We ran MACE-MPA-0 (machine-learned potential) on the (010) surface of AgBr₃Mn (C2/m) (t_film = 12.2 Å) and found that its surface formation energy is 0.08 J m⁻².
When the (001) surface of manganese disilicide (I4/mmm) (t_film = 3.7 Å) is calculated with DFT (PBEsol), the surface formation energy is 2.32 J m⁻².